We ran vdW-DF2 on SbH3 adsorbed on the clean Cu(111) surface (coverage 1.14 per nm², intact) (remark: at best metastable, as a reacted form is lower in r2SCAN+rVV10) and found that its shortest bond length between an Sb atom of the adsorbate and an Cu atom of the surface is 2.79 Å.